DFT results

SbAsSSeI2 (P2_1), 2 + 2 superlattice by PBE+D3(BJ) (remark: doubtful) → hole effective mass (harmonic mean over directions) 0.544 m₀
SnHfO4 (Cmmm) by DFT (PBE) → cell volume per atom 12.7 A^3/atom
Li2FeO2 (P-3m1) by DFT-LDA → density of electronic states g(E) within roughly 0.4 eV on either side of the Fermi level 0.341 states/eV per atom, spin polarisation near the Fermi level -99.97 %, maximum site-projected spin moment 3.380 μB
Pd3CoSe2Te2 (P3m1) by r2SCAN meta-GGA → cell volume per atom 19.1 A^3/atom
PtSSe, ultrathin sheet, two layers, parallel, S over Se by PBE+D3(BJ) → lattice constant a 3.620 Å, mean distance to the closest neighbouring atom 2.444 Å, distance between the outermost atomic planes 8.649 Å, interlayer separation d (center to center) 6.071 Å
LaScAg2O4 (P2/m), 1 + 1 superlattice by DFT (PBE) → electron effective mass 0.68 m₀
Fe2Pt4CuNi (Pmma), 2 + 2 superlattice by EAM (force field) → arithmetic mean of the Voigt and Reuss shear moduli 55.12 GPa, VRH Young's modulus 151.9 GPa, Poisson's ratio from the Hill-averaged bulk and shear moduli 0.378, speed of sound (longitudinal, polycrystalline) 4.130 km/s, polycrystalline shear wave velocity 1.829 km/s, θ_D^el 262.9 K
GdScO3 (P-3m1), 2 + 2 superlattice by rigid-ion Morse (force field) → single-crystal elastic constant C11 180.7 GPa, single-crystal elastic constant C12 180.1 GPa, single-crystal elastic constant C13 89.48 GPa, single-crystal elastic constant C33 116.2 GPa, single-crystal elastic constant C44 64.83 GPa
HfTiNbN3 (P3m1) by LDA (VWN) → density of electronic states g(E) within roughly 0.4 eV on either side of the Fermi level 0.379 states/eV per atom
Ru4Ir2CoNi (P4/mmm), 1 + 1 superlattice by DFT (PBE) → density of electronic states g(E) within roughly 0.4 eV on either side of the Fermi level 1.339 states/eV per atom
ScInGa2O6 (P-6m2), 2 + 2 superlattice by DFT-LDA → cell volume per atom 11.0 A^3/atom
ordered NiSe0.5S0.5 (R3m), 2 + 2 superlattice by DFT (PBEsol) → cell volume per atom 14.2 A^3/atom